Simulation summary

RPBE predicts that P_Sc substitution at the Σ5 (210)[001] STGB in Cu3Au-type Al$_{3}$Sc (areal solute density 0.89 atoms/nm²) (remark: not checked against measurements) has a segregation energy from the same sort of site in bulk Al3Sc (negative if bound) (most stable site) of -1.21 eV.